DFT results

Calculations on a lattice N atom given an initial recoil energy in hexagonal gallium nitride (P6_3mc) (wurtzite phase, primary knock-on atom with 4 Ga nearest neighbors, 192-atom simulation cell, T = 0 K, initial velocity along [-1 0.57 0.43 0.55], 33° from the vector to a nearest neighbor, aimed 1.1 Å wide of the Ga atom 1.6 Å ahead, one 17.2 eV recoil event) with r2SCAN molecular dynamics yield a kinetic energy of the primary knock-on atom at 27.06 fs of 2.06 eV, a kinetic energy of the primary knock-on atom at 39.56 fs of 0.77 eV, a kinetic energy of the primary knock-on atom at 58.59 fs of 1.23 eV, a kinetic energy of the primary knock-on atom at 86.89 fs of 0.53 eV, a kinetic energy of the primary knock-on atom at 132.47 fs of 0.13 eV and a kinetic energy of the primary knock-on atom at 195.63 fs of 0.11 eV.

With r2SCAN molecular dynamics, we obtain for a recoiling N atom in Si2N2O (sinoite structure, axes c < b < a, bonded to 3 Si, 200-atom cell at 0 K, kicked about 3° off [100], 59° from pointing at a bonded neighbour, on a line that passes 1.1 Å from the O atom 2.5 Å ahead, one trajectory after a recoil of 18.8 eV) a kinetic energy of the primary knock-on atom at 2.8 fs of 17.18 eV, a kinetic energy of the primary knock-on atom at 3.5 fs of 16.42 eV, a kinetic energy of the primary knock-on atom at 5.65 fs of 14.04 eV, a kinetic energy of the primary knock-on atom at 7.96 fs of 11.70 eV, a kinetic energy of the primary knock-on atom at 12.26 fs of 7.52 eV and a kinetic energy of the primary knock-on atom at 17.54 fs of 5.01 eV.

With r2SCAN molecular dynamics, we obtain for a recoiling Al atom in AlAs (F-43m) (bonded to 4 As, 144-atom cell at 0 K, kicked along [0.34 0.92 -1], 49° from pointing at a bonded neighbour, on a line that passes 1.0 Å from the Al atom 3.9 Å ahead, one trajectory after a recoil of 9.95 eV) a kinetic energy of the primary knock-on atom at 3.99 fs of 9.48 eV, a kinetic energy of the primary knock-on atom at 5.35 fs of 9.16 eV, a kinetic energy of the primary knock-on atom at 8.16 fs of 8.34 eV, a kinetic energy of the primary knock-on atom at 11.12 fs of 7.47 eV, a kinetic energy of the primary knock-on atom at 15.85 fs of 6.54 eV and a kinetic energy of the primary knock-on atom at 24.27 fs of 5.77 eV.

Calculations on a lattice Mg atom given an initial recoil energy in cubic magnesium oxide (Fm-3m) (184-atom simulation box at 0 K, individual trajectory at recoil energy 74 eV, 6 bonded O neighbours, impulse along [-1 -0.88 -0.23] at 42° to the direction towards one of them, Mg atom 2.9 Å forward along the recoil axis and 0.6 Å off it) with r2SCAN molecular dynamics yield a kinetic energy of the primary knock-on atom at 386.51 fs of 0.02 eV.

With r2SCAN molecular dynamics, we obtain for a lattice O atom given an initial recoil energy in hafnia (m-phase (baddeleyite, a < b < c, β = 99°), PKA coordinated by 4 Hf, 192 atoms, T = 0 K, recoil along [1 0.58 -0.25] at 31° to a bonded-neighbour direction, passing 1.0 Å from the O atom 2.8 Å downrange, one trajectory, E_PKA = 35.7 eV) a kinetic energy of the primary knock-on atom at 2.71 fs of 33.23 eV, a kinetic energy of the primary knock-on atom at 3.8 fs of 30.27 eV, a kinetic energy of the primary knock-on atom at 5.49 fs of 23.50 eV, a kinetic energy of the primary knock-on atom at 8.7 fs of 18.27 eV, a kinetic energy of the primary knock-on atom at 12.39 fs of 18.88 eV and a kinetic energy of the primary knock-on atom at 18.52 fs of 11.67 eV.

With r2SCAN molecular dynamics, we obtain for a recoiling Te atom in Sb2Te3 (tetradymite structure, bonded to 6 Sb, 140-atom cell at 0 K, at r2SCAN+rVV10's lattice, kicked about 3° off the line of one of its bonds, towards that neighbour, 3° from pointing at a bonded neighbour, 132° from the c axis, on a line that passes 0.2 Å from the Sb atom 3.2 Å ahead, one trajectory after a recoil of 9.09 eV) a kinetic energy of the primary knock-on atom at 79.18 fs of 0.68 eV, a kinetic energy of the primary knock-on atom at 118.41 fs of 1.09 eV, a kinetic energy of the primary knock-on atom at 176.56 fs of 1.08 eV, a kinetic energy of the primary knock-on atom at 266.56 fs of 0.23 eV, a kinetic energy of the primary knock-on atom at 394.06 fs of 0.16 eV and a kinetic energy of the primary knock-on atom at 589.06 fs of 0.10 eV.

Calculations on a lattice N atom given an initial recoil energy in silicon nitride (beta-Si3N4, struck atom on a threefold rotation axis, 3 bonds to Si, box of 182 atoms at 0 K, initial kinetic energy 46.9 eV directed at approx. 3° to [10-10], 6° from the vector to a bonded atom, Si atom 1.7 Å ahead and 0.2 Å off the recoil line, single simulation) with r2SCAN molecular dynamics yield a kinetic energy of the primary knock-on atom at 26.35 fs of 1.81 eV, a kinetic energy of the primary knock-on atom at 39.68 fs of 0.72 eV, a kinetic energy of the primary knock-on atom at 59.2 fs of 0.29 eV, a kinetic energy of the primary knock-on atom at 88.4 fs of 0.23 eV, a kinetic energy of the primary knock-on atom at 129.92 fs of 0.12 eV and a kinetic energy of the primary knock-on atom at 194.41 fs of 0.05 eV.

Calculations on a lattice C atom given an initial recoil energy in hexagonal silicon carbide (P6_3mc) (4H stacking, 192-atom box at 0 K, single recoil event with 32.6 eV transferred to an atom bound to 4 silicon atoms on one of the crystallographically distinct sites, knock-on direction tilted about 3° from [10-10] and 59° from aiming at a bonded neighbour, with the Si atom 3.5 Å ahead lying 0.7 Å off the recoil line) with r2SCAN molecular dynamics yield a kinetic energy of the primary knock-on atom at 2.46 fs of 29.93 eV, a kinetic energy of the primary knock-on atom at 3.45 fs of 28.14 eV, a kinetic energy of the primary knock-on atom at 4.99 fs of 25.53 eV, a kinetic energy of the primary knock-on atom at 7.16 fs of 22.21 eV, a kinetic energy of the primary knock-on atom at 10.71 fs of 17.35 eV and a kinetic energy of the primary knock-on atom at 16.41 fs of 6.78 eV.

With r2SCAN molecular dynamics, we obtain for a lattice O atom given an initial recoil energy in IGZO (layered, Ga/Zn-ordered structure, axes b < a < c, bonded to 3 In and 1 Zn, 182-atom cell at 0 K, kicked along [0.54 -0.85 1], 38° from pointing at a bonded neighbour, on a line that passes 0.7 Å from the O atom 4.7 Å ahead, one trajectory after a recoil of 18.8 eV) (remark: may be off, as a trajectory didn't conserve energy well) a kinetic energy of the primary knock-on atom at 314.1 fs of 0.04 eV and a kinetic energy of the primary knock-on atom at 467.85 fs of 0.04 eV.

Calculations on a lattice Mo atom given an initial recoil energy in molybdenum disulphide (2H, PKA with 6 S neighbours, 150 atoms, T = 0 K, r2SCAN+rVV10 lattice, direction [-0.32 1 -0.68 -0.47], 16° from the closest bond vector, passing 0.7 Å from the S atom 2.3 Å ahead, one run with E_PKA = 22.6 eV) with r2SCAN molecular dynamics yield a kinetic energy of the primary knock-on atom at 69.69 fs of 3.10 eV, a kinetic energy of the primary knock-on atom at 100.7 fs of 1.22 eV, a kinetic energy of the primary knock-on atom at 154.67 fs of 0.54 eV, a kinetic energy of the primary knock-on atom at 228.66 fs of 0.64 eV, a kinetic energy of the primary knock-on atom at 339.07 fs of 0.28 eV and a kinetic energy of the primary knock-on atom at 513.51 fs of 0.74 eV.

Calculations on a lattice Se atom given an initial recoil energy in tungsten diselenide (2H, PKA with 3 W neighbours, 150 atoms, T = 0 K, r2SCAN+rVV10 lattice, direction [-1 0.04 0.96 0.42], 4° from the closest bond vector, passing 0.2 Å from the W atom 2.5 Å ahead, one run with E_PKA = 35.7 eV) with r2SCAN molecular dynamics yield a kinetic energy of the primary knock-on atom at 694.97 fs of 0.24 eV and a kinetic energy of the primary knock-on atom at 1040.55 fs of 0.39 eV.